First-principles data

diamond cubic Si [Fd-3m], interstitial C next to interstitial H, charge 0, C1 symmetry, local vibrational mode: the 2nd highest of 7, a bend or wag of H across its bond to C / HSE06 at r2SCAN's lattice / harmonic wavenumber (64-site cell, one k-point) 1099 cm-1